Computed values

[ωB97M-V//r2SCAN+rVV10] ScF3(100) at its fivefold site, reaction Sc* + 3 F* + HCOOH(g) → Sc vacancy + ScF2(HCOO)(g) + HF(g) at a top Sc atom (originally bonded to 5 F), 1.62 nm² cell (remark: r2SCAN+rVV10 missed its lab check on which materials etch; the vacancy's form may be peculiar to r2SCAN+rVV10): total reaction energy per atom removed = 5.08 eV
[r2SCAN+rVV10] zinc blende AlN with Er on 16.7% of the cation sites, stress-free, one quasi-random Al40Er8N48 cell (remark: not checked against measurements): energy relative to the wurtzite-type (B4) structure = 78.6 meV per formula unit
[DFT-HSE06] doubly H-occupied O vacancy in amorphous indium gallium oxide (In/Ga = 1/2), EF = EC, 8 sampled sites capable of trapping electrons (remark: a learned potential made the glass; not checked against measurements): sites stable in the +2 charge state, as a share of all sites = 88 %, sites stable in the 0 charge state, as a share of all sites = 12 %
[DFT (LDA)] polar orthorhombic (Pca21) ZrO2 with Ce on 6.25% of the cation sites, (001) film at -3% biaxial strain, one quasi-random Zr30Ce2O64 cell, single domain, axis 1 the long one and 3 along the polarization as counted from fluorite (remark: not checked against measurements): elastic constant C11 = 463 GPa, elastic constant C22 = 389 GPa, elastic constant C33 = 426 GPa, elastic constant C23 = 166 GPa, elastic constant C13 = 165 GPa, elastic constant C12 = 228 GPa